Simulation summary

Within GGA-PBEsol, BaSrMgMoO6 in F-43m is found to have a bulk elastic modulus of 137 GPa. Ni2SnGe3 in Pn-3m was studied in DFT-LDA (remark: doubtful), where its near-Fermi-level density of states (DOS, window half-width ≈ 0.4 eV) equals 0.346 states/eV per atom. Hf3ZrCN3 in Pmmm was studied in SCAN+rVV10, where its near-Fermi-level density of states (DOS, window half-width ≈ 0.2 eV) equals 0.281 states/eV per atom. Within GGA-PBEsol, Sr3Sc2Ag2O5Se2 in I4/mmm is found to have a hole eff. mass (directional harmonic avg.) of 0.697 m_0, a Voigt–Reuss–Hill shear modulus of 46.79 GPa, a Young's modulus (Voigt–Reuss–Hill average) of 119.8 GPa, an elastic constant C11 of 168.9 GPa and an elastic constant C12 of 90.46 GPa.